Simulation summary

## rock salt GaN with Zn on 12.5% of the cation sites and W on 4.17% of the cation sites, stress-free, one quasi-random Ga40Zn6W2N48 cell
PBEsol results
remark: not checked against measurements
a-axis length: 4.249 Å